When trigonal ordered Cd0.5Zn0.5O [P3m1] (+1.5% biaxial strain in the (10-10) plane, other dimensions held) is calculated with PBEsol, the E_strain is 4.762 meV/atom and the mean biaxial stress (tension positive) is 3.809 GPa.

When TiMoN2 [P-3m1] is calculated with PET-OMat-S (machine-learned potential), the v_t (polycrystal) is 5.026 km/s and the elastic-constant Debye temperature T_D is 772.8 K.